At the GGA-PBEsol level, monoclinic ZnSiO₃ [No. 8] shows a calculated band gap of 0.73 eV.

At the PET-OMat-S (machine-learned potential) level, trigonal Ru₃Ni₅Ge₂Si₂ [No. 156] shows a volume of 12.3 Å³ per atom.